Simulation summary

| compound | symmetry | theory | result |
|---|---|---|---|
| orthorhombic ordered Sn₀.₀₆₂₅Ge₀.₀₆₂₅Si₀.₈₇₅ | Amm2, no. 38 | DFT-PBEsol | ρ_calc 2.886 g/cm3; mean nearest-neighbor separation 2.366 Å; unit-cell parameter a 7.814 Å; lattice parameter b 7.808 Å; lattice parameter c 11.03 Å; average bond length from Ge to its 4 closest atoms 2.410 Å |
| monoclinic SnGeSe₂S₂ | P2/m, no. 10 | PBE+D3(BJ) | ρ_calc 5.070 g/cm3; mean nearest-neighbor separation 2.521 Å; unit-cell parameter a 5.926 Å; lattice parameter b 3.633 Å; lattice parameter c 6.293 Å; lattice angle β of the conventional cell 91.86 deg |
| monoclinic Mo₆CoNiB₆ | C2/m, no. 12 | DFT-PBEsol | ρ_calc 8.918 g/cm3; mean nearest-neighbor separation 2.080 Å; unit-cell parameter a 8.379 Å; lattice parameter b 3.154 Å; lattice parameter c 10.69 Å; lattice angle β of the conventional cell 90.03 deg |
| rhombohedral TiBiRu₂O₆ | R3, no. 146 | DFT-r2SCAN | ρ_calc 7.809 g/cm3; mean nearest-neighbor separation 2.017 Å; unit-cell parameter a 5.220 Å; lattice parameter c 15.00 Å; average bond length from Bi to its 6 closest atoms 2.399 Å; average bond length from Ti to its 6 closest atoms 2.000 Å |